DFT results

orthorhombic Sr2ErGaS5 [Cmc2_1] by DFT (r2SCAN) => electron band mass 0.38 mₑ
MgMnF4 [C2/c] by r²SCAN+U => electron band mass 0.56 mₑ
cubic KSrYWO6 [F-43m] by DFT (r2SCAN) => electron band mass 0.71 mₑ
monoclinic RbC3O3 (rubidium rhodizonate) [C2/m] by DFT (r2SCAN) => electron band mass 2.10 mₑ
trigonal BiMnPaO6 [P312] by r²SCAN+U => electron band mass 5.30 mₑ
triclinic C10H9BrN4OS [P-1] by r²SCAN+rVV10 => electron band mass 9.30 mₑ
monoclinic C13H15Cl2NO [P2_1] by r²SCAN+rVV10 => electron band mass 10.00 mₑ
trigonal ordered Cs1.5Rb0.5MnBr4 [P-3m1] by r²SCAN+U+rVV10 => electron band mass 0.47 mₑ